Calculated properties

r2SCAN+rVV10 gives amorphous Al$_{0.41}$La$_{0.3}$Y$_{0.21}$Hf$_{0.08}$O$_{1.54}$ (remark: a learned potential made the glass) a harmonic lattice specific heat C$_{V}$ at 100 K of 0.180 J/(g K), a harmonic lattice specific heat C$_{V}$ at 150 K of 0.269 J/(g K), a harmonic lattice specific heat C$_{V}$ at 200 K of 0.339 J/(g K), a harmonic lattice specific heat C$_{V}$ at 250 K of 0.390 J/(g K), a harmonic lattice specific heat C$_{V}$ at 300 K of 0.429 J/(g K) and a harmonic lattice specific heat C$_{V}$ at 400 K of 0.479 J/(g K).